According to ωB97M-V//ωB97X-D3(BJ), gaseous S(NMe2)2 (name: bis(dimethylamido)sulfur) (remark: the ion is at best metastable) has a S 3p AO contribution to the excess-electron MO (fragmented anion) of 70 %, a N 2p AO contribution to the excess-electron MO (fragmented anion) of 19 %, a H 1s AO contribution to the excess-electron MO (fragmented anion) of 5 % and an RMS radius of the excess-electron orbital in the fragmented anion of 1.8 angstrom.